gas-phase negative ion formation via e⁻ + BFBr2 → BBr2⁻ + F was studied in ωB97M-V//ωB97X-D3(BJ) (remark: not checked against measurements), where its thermodynamic energy threshold E_thr at 0 K equals 5.42 eV.

Within DFT (r2SCAN), a silver interstitial (Ag(i)) in alpha-quartz SiO2 (net spin 0 μB at charge +1 and 1 μB at charge 0) (remark: one charge is never the lowest (negative U)) is found to have a generalized coordinate change ΔQ, charge states +1/0 of 11.86 amu^½ Å and a largest single-atom relaxation between charge states +1 and 0 of 0.97 Å.

Within LAK on r²SCAN geometries, an In atom (bonded to 5 O at 2.06 to 2.55 Å) in amorphous In-Ga-Zn oxide (In:Ga:Zn = 1:3:2) (defect-free, quenched sample 3) (remark: such values missed their lab check, which had only other elements; a learned potential made the glass; the sign means little, as η is near 1) is found to have a ¹¹⁵In quadrupolar coupling constant C_Q of 240 MHz.

the aqueous equilibrium [MnF(H2O)5]²⁺ ⇌ [MnF(OH)(H2O)4]⁺ + H⁺ was studied in PBE0-D3(BJ)/SMD//B3LYP-D4 with 12 explicit outer waters (remark: the same calculation in ωB97M-V/SMD missed its lab check; the method's mean absolute error on like measurements is 2.2 log units), where its −log₁₀ K_a (T = 25 °C) equals -1.5.

Within r²SCAN+rVV10, rhodium at the germanium position (Rh(Ge)) in rhombohedral GeTe (remark: the spin is unsure; a lower state may be missing; this charge state isn't settled) is found to have a local magnetic moment on the Rh atom in charge state 0, within its PAW sphere of 0.51 μB.

wurtzite AlN with Gd on 8.33% of the cation sites ((0001) film at -3% biaxial strain, one quasi-random Al44Gd4N48 cell, lowest unconstrained path found for polarization reversal in 48 formula units) was studied in DFT-PBEsol (remark: not checked against measurements), where its activation barrier for ferroelectric switching equals 74.4 meV per formula unit.

A Zn atom (bonded to 4 O; 2.84 Å from the defect) at an O vacancy (charge 0; the missing O was bonded to 1 In, 1 Ga and 2 Zn; nearest metals In at 1.7 Å, Ga at 1.7 Å, Zn at 2.4 Å, Zn at 2.8 Å and In at 3.6 Å) in amorphous InGaZnO4 was studied in HSE06 on r²SCAN geometries (remark: such values missed their lab check; a learned potential made the glass), where its QCC C_Q for Zn-67 equals 27.6 MHz.

Within ωB97M-V//ωB97X-D3(BJ), gaseous SnMe3(NC4H8) (name: trimethyl(pyrrolidino)tin) is found to have a ΔE_relax (cation, neutral geometry → cation geometry) of -0.79 eV.